1. YLuCo2C2 in Fmmm: GGA-PBEsol net spin moment 0.13 μ_B/atom
2. SrAuH3 in R3m: r²SCAN formation energy -0.39 eV per atom
3. BeCd2ZnS4 in R3m: optB86b-vdW direction-averaged hole mass mh (harmonic mean) 0.439 m₀
4. Sr2Cu3AgTe4 in C222: revTPSS average electron effective mass 0.24 m₀
5. FePtNi10 in C2/m, -0.8% [010] uniaxial strain: EAM (force field) energy relative to the unstrained structure 0.240 meV per atom, stress along the uniaxial loading direction (positive for tension) -0.869 GPa
6. WAg2Cu in I4/mmm, on the lattice of WRh2Cu: GGA-PBEsol in-plane ρ0 × λ (⊥ c) 11.63 10⁻¹⁶ Ω m², ρλ product along [001] 13.26 10⁻¹⁶ Ω m²
7. HfZrNbTe6 in P3m1, (0001) plane strained biaxially by +1.6%: rVV10 lowest ω_opt(Γ) (< 0 if imaginary) 20.29 cm⁻¹
8. Ga5P2As2Sb in R3m: HISS calculated lowest direct bandgap 0.952 eV, direction-averaged hole mass mh (harmonic mean) 0.209 m₀
9. In6AsP2Sb3 in C2/m: GGA-PBEsol cell volume per atom 24.2 A^3/atom
10. Ba2HgGe in Fm-3m: r²SCAN (remark: without LO-TO splitting) ω_max(Γ) 97 cm⁻¹
11. ScHfAu4 in P4/mmm: r²SCAN+SOC formation energy -0.80 eV per atom
12. Li3ReO4 in I-42m, under an applied pressure of 5 GPa: SevenNet-l3i5 (machine-learned potential) (remark: doubtful: it relaxed to a cell whose proportions differ from the given one's by over 8%) cell volume per atom 10.7 A^3/atom
13. wurtzite aluminium nitride: DD-RSH-CAM calculated VBM–CBM gap 6.51 eV [experimental value: band gap = 6.0 eV (wurtzite, 300 K)]
14. LaCu2GeSi in I4mm: DFT-LDA cell volume per atom 16.8 A^3/atom
15. RaSrSTe in R3m, +2% [0001] uniaxial strain: r²SCAN (remark: without LO-TO splitting) ω_max(Γ) 178 cm⁻¹
16. Sc2AuIn in P4/mmm, under an applied pressure of 0.5 GPa: r²SCAN cell parameter a 3.363 Å, c lattice constant 7.355 Å, mass density 8.019 g/cm³, average nearest-neighbor distance ⟨dNN⟩ 2.964 Å, shortest Sc nearest-neighbour distance 2.920 Å, longest Sc bond length in the first coordination shell 3.391 Å